{"formula": "Al1 Pt4 Ti1", "sg": "Cmmm", "case": "(001) plane strained biaxially by +2%", "xc": "r²SCAN", "lowest optical phonon at the zone centre (negative if imaginary) [cm⁻¹]": 51.03}
{"formula": "Ge1 Mo1 Si3 W1", "sg": "P4/mmm", "xc": "MS2", "volume [Å³/atom]": 13.7}